Computed values

With r2SCAN meta-GGA, we obtain for the Fe interstitial (Fe_i) in zinc-blende aluminum arsenide (space group F-43m, no. 216) (charge state 0, 2 unpaired spins) a distance from Fe to Al (the 4 nearest Al) of 2.50 Å, a stretching force constant between Fe and Al (the 4 nearest Al) of 2.5 eV/Å², a distance from Fe to As (the 6 nearest As) of 2.84 Å and a stretching force constant between Fe and As (the 6 nearest As) of 0.7 eV/Å².